Calculated properties

gaseous Si2Cl6, name: hexachlorodisilane (HCDS) by G0W0@ωB97X-D3(BJ)//ωB97X-D3(BJ) → binding energy of occupied level 7 (counted from the highest, with levels of like energy grouped) 14.9 eV, binding energy of occupied level 8 (counted from the highest, with levels of like energy grouped) 15.2 eV, binding energy of occupied level 9 (counted from the highest, with levels of like energy grouped) 17.5 eV, binding energy of occupied level 10 (counted from the highest, with levels of like energy grouped) 18.8 eV
gaseous Ag(O2CH), name: (formato)silver by G0W0@ωB97X-D3(BJ)//ωB97X-D3(BJ) (remark: not checked against measurements) → binding energy of occupied level 7 (counted from the highest, with levels of like energy grouped) 15.2 eV, binding energy of occupied level 8 (counted from the highest, with levels of like energy grouped) 15.9 eV, binding energy of occupied level 9 (counted from the highest, with levels of like energy grouped) 19.1 eV, binding energy of occupied level 10 (counted from the highest, with levels of like energy grouped) 29.4 eV, binding energy of occupied level 11 (counted from the highest, with levels of like energy grouped) 32.2 eV
gaseous TaF5(C2H4), name: (ethylene)pentafluorotantalum by G0W0@ωB97X-D3(BJ)//ωB97X-D3(BJ) (remark: not checked against measurements) → binding energy of occupied level 7 (counted from the highest, with levels of like energy grouped) 16.3 eV, binding energy of occupied level 8 (counted from the highest, with levels of like energy grouped) 17.0 eV, binding energy of occupied level 9 (counted from the highest, with levels of like energy grouped) 17.1 eV, binding energy of occupied level 10 (counted from the highest, with levels of like energy grouped) 17.5 eV, binding energy of occupied level 11 (counted from the highest, with levels of like energy grouped) 17.8 eV, binding energy of occupied level 12 (counted from the highest, with levels of like energy grouped) 21.0 eV
gaseous Hf(OMe)4(OH2), name: aquatetramethoxohafnium by G0W0@ωB97X-D3(BJ)//ωB97X-D3(BJ) (remark: not checked against measurements) → binding energy of occupied level 7 (counted from the highest, with levels of like energy grouped) 15.1 eV, binding energy of occupied level 8 (counted from the highest, with levels of like energy grouped) 15.2 eV, binding energy of occupied level 9 (counted from the highest, with levels of like energy grouped) 15.4 eV, binding energy of occupied level 10 (counted from the highest, with levels of like energy grouped) 15.4 eV, binding energy of occupied level 11 (counted from the highest, with levels of like energy grouped) 15.8 eV, binding energy of occupied level 12 (counted from the highest, with levels of like energy grouped) 19.4 eV